Simulation summary

With r2SCAN, we obtain for NbSbO5 (C2/c, no. 15) a bulk modulus of 203 GPa. Calculations on PaSb2 (P4/nmm, no. 129) with r²SCAN+rVV10 yield a bulk modulus of 84 GPa.